Calculated properties

[r²SCAN+rVV10] tetragonal CaTlRbCl4 in I4mm: field gradient Vzz (Rb) = -2.83 ×10²¹ V/m², field gradient's asymmetry (Rb) = 0.00, quadrupole coupling size (Rb) = 9.15 MHz, highest NQR line (Rb) = 4.58 MHz, field gradient Vzz (Tl) = -11.4 ×10²¹ V/m², field gradient's asymmetry (Tl) = 0.00
[r²SCAN+rVV10] triclinic C16H8F4I2N2O2 in P-1: field gradient Vzz (O) = 25.2 ×10²¹ V/m², field gradient's asymmetry (O) = 0.43, quadrupole coupling size (O) = 15.6 MHz, highest NQR line (O) = 4.53 MHz, field gradient Vzz (N) = 3.67 ×10²¹ V/m², field gradient's asymmetry (N) = 0.07